Computed values

Crystal; Symmetry; Case; Theory; Remark; Surface energy [J/m²]
Mg2RhCu3; R-3m; (0001) slab; r²SCAN; -; 1.42
Sr3(BO3)P; P63/mmc; (10-13) slab; r²SCAN; may be polar; 0.92
ordered Ga1.5Al0.5O3; P-1; (010) slab; r²SCAN; -; 0.75
WRu5Si4; P4/mmm; (001) slab; r²SCAN; -; 2.18
Ti3Zn2N; P4132; (310) slab; r²SCAN; -; 2.13
Sc2Mn3Cu9As7; P-6; (10-10) slab; r²SCAN; -; 0.93
MnBe3; P4/mmm; (212) surface; r²SCAN; -; 2.70
Ta4NiGa; P4/mcc; (112) surface, no spin; r²SCAN; -; 2.74
ordered CuTe0.5S0.5; Pca21; (100) slab; r²SCAN; perhaps lowered by a distortion; 0.25
ordered CoGa0.5Al0.5; Fm-3m; (110) slab; r²SCAN; -; 2.00
Sc4Pd7Ge6; Im-3m; (111) slab; r²SCAN; -; 1.26
LiScO2; I41/amd; (001) surface; r²SCAN; -; 0.97